First-principles data

Calculations on interstitial W in ferroelectric LiTaO3 [R3c] with DD-RSH-CAM (remark: a lower state may be missing; spin-orbit coupling matters here, and is left out; less sure for a partly filled d or f shell; this method missed its lab check) yield a (+1/0) thermodynamic transition level above the valence band edge of 5.61 eV and a (+1/0) thermodynamic transition level below the conduction band edge of 1.01 eV.
Calculations on the point defect Sn_As in α-arsenic telluride [C2/m, monoclinic] (Wyckoff letter i, multiplicity 4, bonded to 6 Te, mean bond length 2.87 Å) with HSE06 hybrid DFT yield a d_min(Sn–Te), q = +1 of 2.85 Å, a tin displacement from the lattice site in the +1 charge state of 0.13 Å, a d_min(Sn–Te), q = 0 of 2.90 Å, a tin displacement from the lattice site in the 0 charge state of 0.02 Å, a d_min(Sn–Te), q = -1 of 2.97 Å and a tin displacement from the lattice site in the -1 charge state of 0.11 Å.
Calculations on SiF2I* -> SiF2* + I* on RhSi(011) with the MnP structure, Si-terminated, in the b < a < c setting with RPBE//rev-vdW-DF2 (remark: not checked against measurements) yield a ΔE of reaction with adsorbates at infinite separation of -0.30 eV.
With ωB97M-V//ωB97X-D3(BJ), we obtain for the loss of Cl⁻ from CF2ClCF2Cl on gas-phase electron attachment to leave neutral CF2ClCF2 (parent molecule: 1,2-dichlorotetrafluoroethane) (remark: not checked against measurements) a thermochemical threshold Eth(0 K) of 0.03 eV.
Calculations on the reaction AlH3(N(CH3)3)* → AlH2(N(CH3)3)* + H* on Al/Ni-terminated NiAl(110) precovered with 1.2 acac per nm² (1.64 nm² cell, acac: acetylacetonate) with r2SCAN+rVV10//rev-vdW-DF2 (remark: the same calculation in rev-vdW-DF2 missed its lab check on clean surfaces' barriers) yield an activation energy from the adsorbed reactant of 0.02 eV and a transition-state energy relative to the gas-phase reactant of -2.18 eV.
Calculations on an O atom (bonded to 2 In, 1 Ga and 1 Zn at 1.87 to 2.57 Å) in non-crystalline In–Ga–Zn oxide with [In]:[Ga]:[Zn] = 3:1:2 (pristine, quenched model 7) with LAK on r2SCAN geometries (remark: such values missed their lab check; a learned potential made the glass; the sign means little, as η is near 1) yield a C_Q(¹⁷O) of -2.45 MHz.
Calculations on the aqueous cleavage of the Si-O bond of Si(OH)2F-OSi(OH)3 (a cluster model of SiO2) by water (3 further explicit waters, in pure water, associative path) with ωB97M-V/SMD//B3LYP-D4 (remark: this method missed its lab check) yield a Δ‡G at 25 °C (greatest increase from the reactants or any preceding local minimum) of 50.8 kJ mol⁻¹ and a lg(k/s⁻¹) per bond from Eyring theory in pure H2O at 25 °C of 3.9.
With LAK + Landauer transport, we obtain for the (11-21)[1-100] symmetric tilt grain boundary in hcp Ru (remark: the same calculation in r2SCAN missed its lab check) a resistance-area product of 0.398 fΩ m², a mean electron reflection probability of 38.5 % and a ballistic Landauer conductance per unit area of 0.9672 ×10¹⁵ S/m².
With r2SCAN ΔSCF on r2SCAN+rVV10 geometries, we obtain for an Al atom (in C2H6Al; bonded to 2 C, and to F of the surface) of reacted AlMe3 (split into C2H6AlF (with F from the slab, with no bond to the surface) and CH3 (on Si)) on β-Si3N4(0001) with 6.0 F and 6.0 NH per nm² (0.67 nm⁻² coverage) (remark: not checked against measurements; other products may be lower) a XPS chemical shift of Al 2p3/2 with respect to Al bound to 3 C in gaseous trimethylaluminium of 0.42 eV, an initial-state part of the Al 2p3/2 shift (relative to Al bonded to 3 C in gaseous AlMe3) of 1.19 eV and a final-state (screening) part of the Al 2p3/2 shift (relative to Al bonded to 3 C in gaseous AlMe3) of -0.77 eV.
Calculations on monoclinic ZrO2 of space group P21/c doped with La (6.25% of cation sites) and Al (6.25% of cation sites), compensated by vacancies on 3.12% of O sites (zero stress, one Zr28La2Al2O62 special quasirandom structure (SQS)) with HSE06 hybrid DFT (remark: not checked against measurements) yield a calculated VBM–CBM gap (counting any defect levels) of 5.18 eV.
Calculations on a 2-atom Mn cluster on monolayer MoS2 (lowest form found, unreacted with the surface) with DFT (PBEsol) (remark: the same calculation in r2SCAN+rVV10 missed its lab check; rests on an intact structure that is metastable against reacting with the surface) yield a −E_form per atom of the adsorbed cluster, relative to isolated adatoms (positive = stable) of 0.67 eV, a reaction energy for cluster(N) → cluster(N−1) + isolated adatom, all adsorbed of 1.34 eV and a cluster binding energy per atom with respect to atoms in vacuum (> 0 if bound) of 2.05 eV.
With ωB97M-V/SMD//B3LYP-D4 with 12 explicit outer waters plus a DLPNO-CCSD(T) correction found without them, we obtain for the aqueous equilibrium [ScCl(H2O)7]²⁺ + Cl⁻ ⇌ [ScCl2(H2O)5]⁺ + 2 H2O (remark: the same calculation in ωB97M-V/SMD missed its lab check; the method's mean absolute error on like measurements is 2.3 log units) a log10 of the stability constant at 25 °C of 3.4.
Calculations on O-site vacancy in a low-density amorphous InGaZnO4 model (5.53 g/cm³) (averaged over O sites with 1 In + 2 Ga neighbours) with r2SCAN meta-GGA (remark: a learned potential made the glass; not checked against measurements) yield a site energy relative to the O-site mean in charge state +2 of 0.25 eV.
Calculations on the reaction HfCl4 → HfCl3* + Cl* at a full inhibitor layer of butyltrihydroxysilane (bound by Si(nBu)(OH)3 → SiC4H11O3* + ½ H2; 5.4 per nm²), less one molecule per cell, on clean W(110) (in-plane cell area 1.48 nm², pressure of the gas 10 Pa) with transition-state theory on optB88-vdW//r2SCAN+rVV10 (remark: not checked against measurements; from a constrained structure, not a true saddle; the inhibitors move aside, over an unknown barrier; the reference layer relaxed to a lower form; the top may be a constrained point on the way into the layer; with estimated vibrations) yield a log k (base 10, k in s⁻¹) for the surface reaction from the adsorbed state at 250 °C of -12.2.
With HISS, we obtain for Sn on Si's site next to a vacancy of Si in diamond cubic Si [Fd-3m] (net spin 2 μB at charge 0 and 1 μB at charge -1) (remark: it has rearranged away from the named sites; the spin is unsure; such values missed their lab check) a photoluminescence linewidth at 0 K for recombination of a conduction-band electron with the defect in charge state 0 of 0.08 eV and a FWHM at 0 K of the luminescence from hole capture by a centre of charge -1 of 0.04 eV.
Calculations on the bound H–vacancy pair, with the vacancy on the N site, in Ta2N (ditantalum nitride) [P-31m, trigonal] (energetically most favorable N site) with r2SCAN meta-GGA (remark: not checked against measurements) yield a log₁₀ cv for 50% H trapping at 100 °C (cv in vacancies per host atom) of -9.8, a log₁₀ cv for 50% H trapping at 400 °C (cv in vacancies per host atom) of -5.6 and a log₁₀ cv for 50% H trapping at 800 °C (cv in vacancies per host atom) of -3.7.
With r2SCAN meta-GGA, we obtain for C on O's site next to Hf on Al's site in α-Al2O3 [R-3c] (charge -1, C1 symmetry, local vibrational mode: the 2nd highest of 2) a fraction of the mode's kinetic energy localized on the defect's C atom of 0.67, a fraction of the mode's kinetic energy on one Al atom 1.87 Å from the defect C atom of 0.08 and an inclination to the c axis of the motion of the carbon atom in the defect of 78 °.
With one-shot HSE06 on r2SCAN+rVV10 orbitals and geometries, we obtain for a T-phase (P42/nmc) HfO2 (101) film with 6 layers of metal ions and vacuum on both sides (indexed on a 3.6 × 3.6 × 5.2 Å cell, bare, doped with 1 Y for Hf and 1 interstitial H per 45 Å² cell, dopants in the second cation layer) (remark: not checked against measurements; the doped film is only metastable) a solution energy (taking up bixbyite Y2O3 and H2O and giving off monoclinic HfO2) of -0.270 eV per Y.
Calculations on the etch step HCl(g) → Cl (on 3 Y) + H (on 1 O) (HCl splitting its H-Cl bond, starting over Y and O) on bare (111) surface of cubic bixbyite Y2O3 (A_cell = 1.94 nm²) with rev-vdW-DF2//r2SCAN+rVV10 (remark: not checked against measurements) yield a relative energy of the product (separated reactants = 0) of -3.22 eV.
With PBEsol (partly with r2SCAN force constants) + T-matrix and Boltzmann transport, we obtain for the point defect P_i in cubic boron arsenide [F-43m, cubic] (q = -1, no scattering by free electrons or holes) (remark: the same calculation in r2SCAN missed its lab check on dopants that give free carriers; from a small supercell, whose images affect the defect strongly) a critical defect concentration for a 10% drop in κL at 300 K of 4.3e+17 cm^-3 and a critical defect concentration for a 50% drop in κL at 300 K of 4.5e+18 cm^-3.
With harmonic transition-state theory on optB88-vdW//rev-vdW-DF2, we obtain for cleavage of hydrogen from surface-bound C2H5, with CH3CH and H both staying adsorbed, on Mo5Si3(110) terminated by silicon (remark: the same calculation in rev-vdW-DF2 missed its lab check on barriers; the barrier may be too low, as DFT didn't follow the whole path) a log10(kf/s⁻¹) at 200 °C of 5.4, a log10(kf/s⁻¹) at 300 °C of 6.7, a log10(kf/s⁻¹) at 400 °C of 7.6 and a log10(k_rev/s⁻¹) at 300 °C, per site at unit coverages of 5.7.
With HSE06 on r2SCAN geometries, we obtain for an O atom (neighbours Zn at 1.93 Å (which has 3 O), Zn at 1.97 Å (4 O), Zn at 2.02 Å (4 O), Zn at 2.16 Å (4 O); 5.0 Å from the defect) at an O vacancy holding one H (charge 0; as H on metal; the missing O was bonded to 1 Ga and 3 Zn; nearest metals Ga at 1.8 Å, Zn at 2.0 Å, Zn at 2.0 Å, Zn at 2.6 Å and In at 3.3 Å) in non-crystalline In–Ga–Zn oxide with [In]:[Ga]:[Zn] = 1:3:6 (remark: a learned potential made the glass; this form is never the stable one in HSE06) a local s spin magnetization inside the PAW sphere of 0.007 electrons and an α minus β p-electron population in the atom's PAW sphere of 0.058 electrons.
With r2SCAN meta-GGA, we obtain for oxygen vacancy near the a-HfO2/a-In3GaZn2O8 interface (z = 1.7 Å into a-In3GaZn2O8 (z = 0 at interface 1), bonding neighbors: 1 Ga, 2 In, 1 Zn, EF = 0 at the a-In3GaZn2O8 VBM, O2 molecules as chemical potential reference) (remark: one site in one model; not checked against measurements) a formation energy of the defect with charge q = +1 of 3.56 eV and a formation energy of the defect with charge q = 0 of 4.15 eV.
Calculations on a pseudomorphic Os overlayer on Au(111) with rev-vdW-DF2 (remark: the same calculation in r2SCAN+rVV10 missed its lab check on wetting) yield an incremental formation energy per atom of layer 1 vs. unstrained bulk metal (negative values indicate wetting) of 2.30 eV, a ΔE per atom for adding monolayer 2 from unstrained bulk metal of -0.32 eV, a ΔE per atom for adding monolayer 3 from unstrained bulk metal of 0.17 eV, a change in surface energy on adding the first monolayer, relative to the bulk metal of 4.98 J m⁻², an Eb(1 ML) = (E_slab + N E_atom − EML/slab)/N of 6.41 eV and an energy per film atom to move the first monolayer from on top of the substrate to just below its top layer of -0.59 eV.